1. Li₄Rh₄PbSi₃ (space group I4mm): r²SCAN+SOC volume 17.0 Å³/atom
2. BaAuSi (space group P6₃/mmc): hybrid DFT (HSE06) theoretical band gap 0.00 eV
3. Zn₂C₃ (space group C2/m): DFT (r2SCAN) density 4.782 g/cm³, mean distance to the nearest neighbour 1.623 Å, lattice constant a 6.158 Å, lattice constant b 3.586 Å, lattice constant c 5.746 Å, β of the conventional cell 114.1 °
4. KLaSrF6 (space group P3): DFT-PBEsol bulk modulus 61 GPa
5. Ga2Al2As3Sb (space group Fmm2): hybrid DFT (HSE06) energy of formation -0.46 eV/atom
6. rocksaline MgMoN₂, +2.4% biaxial strain in the (11-20) plane, other dimensions held: DFT-PBEsol theoretical smallest direct gap 1.559 eV
7. spinel Ni₂GeO₄, at 16 GPa: DFT (r2SCAN) (remark: without LO-TO splitting) top optical phonon 810 cm-1
8. MgZnGe2P4 (space group I-4): PET-OMat-S (machine-learned potential) shear modulus (Hill average) 38.94 GPa, Young's modulus (Hill average) 98.03 GPa, elastic constant C11 104.3 GPa, elastic constant C12 49.46 GPa, elastic constant C13 50.67 GPa, elastic constant C33 99.71 GPa